compound; space group; system; functional; remark; surface formation energy [J/m2]
Ti7Co6 (10-11) surface; R-3m; 8.3 Å film; MACE-MPA-0 (machine-learned potential); -; 2.3
In3Al2P3Sb2 (11-20) surface; R3m; 4.2 Å film; DFT-PBEsol; -; 0.5
RbCuTe3 (001) surface; C2/c; 7.7 Å film; DFT-HSE06; doubtful: it includes the strain energy of another functional's geometry; 0.1
Cs2ThI6 (10-10) surface; P-3m1; 7.2 Å film; DFT-HSE06; -; 0.1
BaCaCdAsBi; Cmc21; (010) surface, 9.3 Å film; DFT-r2SCAN; -; 0.5
Zr4TaC4 (100) surface; I4/m; 7.3 Å film; DFT-HSE06; doubtful: it includes the strain energy of another functional's geometry; 2.4
MgZnTe2 (010) surface; Pna21; 8.9 Å film; r²SCAN+D3(BJ)+SOC; doubtful: it includes the strain energy of another functional's geometry; 0.4
ZrMoN (100) surface; P4/nmm; 8.0 Å film; SCAN+rVV10; doubtful: it includes the strain energy of another functional's geometry; 3.4
Ce2N2Se; P-3m1; (11-20) surface, 3.9 Å film; DFT-HSE06; -; 0.9
MgRhCoSi (110) surface; F-43m; 8.2 Å film; DFT-r2SCAN; -; 1.6
LaAu2Ag2 (100) surface; I4/mmm; 4.0 Å film; PET-OMAD-S (machine-learned potential); -; 1.1
AuSn (001) surface; Pnma; 8.3 Å film; DFT-HSE06; doubtful: it includes the strain energy of another functional's geometry; 0.5
CsRbTe3 (110) surface; Cmc21; 20.5 Å film; DFT (LDA); doubtful: it includes the strain energy of another functional's geometry; 0.2
Sc2Zr2O7 (110) surface; C2/m; 15.8 Å film; rigid-ion Morse (force field); doubtful: the cells may differ in a second way, such as a distortion that only some of them made, so their differences needn't come from the stated change; 0.0
Cs2Se; Fdd2; (010) surface, 19.2 Å film; PBEsol+D3(BJ); doubtful: it includes the strain energy of another functional's geometry; 0.2
Au3Cu (311) surface; Pm-3m; 7.2 Å film; EAM (force field); -; 1.5